At the r2SCAN level, Mg2Zn4S2TeSe3 [#5] shows a mean electronic relative permittivity of 5.586 and a long-wavelength refractive index (mean over directions) of 2.364. At the r2SCAN level, Nb5Si [#65] (remark: without LO-TO splitting) shows a top optical phonon of 295 cm⁻¹.